DFT (r2SCAN) predicts that Li2BiSe2Br (R3m) has a crystal density of 4.87 g cm⁻³, an energy above the lowest-energy combination of other phases of 6 meV/atom and a crystal binding energy relative to isolated atoms of 3.09 eV atom⁻¹. PBEsol, harmonic predicts that LiTi2Al5 (P4/mmm) has a lowest non-acoustic phonon frequency at Γ using the PBEsol functional (negative values denote imaginary modes) of 184 cm-1, a PBEsol maximum zone-center phonon frequency without the nonanalytic term of 456 cm-1, a PBEsol frequency of the softest cell-doubling mode (negative values denote imaginary modes) of 113 cm-1, a most negative imaginary-mode wavenumber calculated with the PBEsol functional (0 if none) of 0 cm-1, an upper edge of the PBEsol phonon spectrum of 456 cm-1 and a ⟨ωph⟩ from PBEsol of 277 cm-1. DFT (r2SCAN) gives NaSrSn2 (Cmcm) an E_form of -0.4 eV atom⁻¹. isotropic Eliashberg theory in PBEsol gives Zr2PI2 (P-3m1) a superconducting transition temperature from isotropic Eliashberg theory of 0.0 K. DFT (r2SCAN) gives Sc2Sn7 (I-4m2) a volume per atom of 25 Å³/atom. hybrid DFT (HSE06) predicts that Li6Zr4S11 (C2/m) has a calculated E_gap of 1.9 eV. DFT (r2SCAN) predicts that CaIn7Sn (P3m1) has a calculated E_gap of 0.0 eV. r2SCAN+rVV10 gives monoclinic aluminum orthoniobate a volume per atom of 12 Å³/atom. DFT (r2SCAN) gives MgRh2 (Fd-3m) an E_form of -0.3 eV atom⁻¹. vdW-DF3-opt2 predicts that Hg2AuNbF6 (Cm) (spin-unpolarized) has a volume per atom of 19 Å³/atom. DFT (r2SCAN) predicts that TiAu4 (I4/m) has a current spin polarisation (positive for majority spin) of -1 %, a lowest Drude plasma frequency in any crystal direction of 2.55 eV, a free-carrier plasma frequency along the direction where it is highest of 3.23 eV, a ρλ product of 25.7 10⁻¹⁶ Ω m², a ρλ figure of merit along the optimum axis of 18.7 10⁻¹⁶ Ω m² and a ρ × λ (worst-case axis) of 31.5 10⁻¹⁶ Ω m². DFT (r2SCAN) gives Hf2AuBe2 (I4/mmm) a volume per atom of 16 Å³/atom. hybrid DFT (HSE06) predicts that CdAlSiAs3 (C2221) has a calculated E_gap of 1.9 eV. hybrid DFT (HSE06) gives LiSrSb (P63/mmc) a calculated smallest valence-to-conduction band separation at the same k-point of 1.81 eV, a crystal density of 4.27 g cm⁻³ and an energy above the lowest-energy combination of other phases of 8 meV/atom. DFT (r2SCAN) predicts that RbLaPdO3 (C2/m) has an E_form of -2.2 eV atom⁻¹. r2SCAN, of the electrons alone gives Be2GeF6 (C2) an optical birefringence of 0.048 and a RI of 1.486. DFT (r2SCAN) gives Tm2Ag4Zn3 (C2/m) an E_form of -0.3 eV atom⁻¹. the Bethe-Salpeter equation (on r2SCAN's bands) predicts that K2SnSe3 (P21/c) has an Eb^BSE (lowest singlet exciton) of 0.466 eV, an energy separation from S1 to the first bright excitonic state of 0.000 meV, an energy difference ΔE between the first non-dark singlet state and the lowest singlet state of 0.000 meV and an energy of the lowest singlet exciton relative to the lowest triplet of 284.4 meV. DFT (PBE) gives SnI2Cl4 (C222) a volume per atom of 52 Å³/atom. DFT (r2SCAN) gives potassium antimony hexafluoride (KSbF6) (R-3) a high-frequency dielectric constant of 2.06. hybrid DFT (HSE06) gives Ca6BiAsN2 (Fm-3m) a calculated E_gap of 1.3 eV. DFT (r2SCAN) gives Mg6Ti2SiC (P3m1) a spectral width of the hyperbolic region of 0.00 eV, a chroma √(a*² + b*²) of 4, a L* of 91, a CIE a* of -1, a CIELAB b* of 4 and a lowest plasma energy Ep over electric-field directions of 1.56 eV. Boltzmann transport in two models of scattering (r2SCAN's bands fitted to HSE06's, with spin-orbit coupling) gives Y2SiCl2 (P-3m1) (temperature: 300, bands: hse06, doping: 20) a two-signed thermopower at 300 K of -308 μV/K. a learned potential, Reuss's bound at 300 K, on a structure that the potential relaxed and DFT didn't predicts that Zr5Os3N (P63/mcm) has a MLFF Reuss bound on the bulk modulus at T = 300 K of 190.2 GPa. r2SCAN, of the electrons alone, at long wavelengths gives Al2TeS4 (C2/m) an optical birefringence of 0.837 and a RI of 2.526. r2SCAN, of the electrons alone, at long wavelengths predicts that calcium thiocyanate (Ca(SCN)2) (C2/m) has a RI of 1.846 and an optical birefringence of 0.545. r2SCAN+D4, averaged at 300 K predicts that GaGe3As (R-3m) has an avg. mh* of 0.30 m_0. r2SCAN+rVV10 predicts that half-Heusler TiRhSn has a volume per atom of 19 Å³/atom. DFT (r2SCAN) gives KBeB3N4 (Pmm2) (temperature: 300) a κL along the highest-κ direction at 300 K (r2SCAN, BTE) of 30.65 W/(m K), an isotopically pure average lattice thermal conductivity at 300 K (r2SCAN, BTE) of 23.40 W/(m K), a 4ph scattering rate Γ_4ph normalised by the total rate for heat-carrying modes at 300 K (BTE with r2SCAN force constants) of 14 % and a Λ at κ_cum/κL = 0.5 (r2SCAN phonon BTE, 300 K) of 20.2 nm. DFT (r2SCAN) predicts that PbMgTeO6 (P312) has a crystal density of 7.13 g cm⁻³, an energy above the lowest-energy combination of other phases of 22 meV/atom and a crystal binding energy relative to isolated atoms of 4.14 eV atom⁻¹. an independent-particle absorption spectrum (r2SCAN+rVV10, shifted to HSE06's gap) predicts that SrSb2O2S2 (P-1) has a birefringence value (Δn) at λ = 589 nm of 1.637, a RI at 589 nm of 3.53 and a calculated blueshift of the optical absorption onset from the electronic band gap of 0.16 eV. DFT (PBEsol) gives MgRh6Ir (Fm-3m) a volume per atom of 14 Å³/atom.